DFT results

FeC6Sn2N6 in P-3, no. 147 by TM => hole mass (harmonic mean over directions) 2.917 m_e
In3Na in Pm-3m, no. 221, neutral In vacancy (VIn), periodic cell with 32 atoms by DFT-LDA => density of states within about 0.4 eV of the Fermi level 0.409 states/eV per atom
Ti2CoNi2Si4 in P3m1, (11-20) surface, 5.8 Å film by r²SCAN+rVV10 => surface energy 2.4 J/m²
HgLi2Br4 in P-42m, no. 111, neutral Li vacancy (VLi), periodic cell with 28 atoms by r2SCAN meta-GGA => mean outward shift of the defect site's first shell of neighbours -0.173 Å, largest shift of a host atom 0.218 Å